Simulation summary

According to PET-OMAD-S (machine-learned potential), GaAlBN₃ (space group P3m1, no. 156) has a B_0 of 221 GPa.

According to AM05, ordered PtGe₀.₂₅Si₀.₇₅ (space group Pm, no. 6) (remark: doubtful: it includes the strain energy of another functional's geometry) has a ΔH_f of -0.67 eV/atom.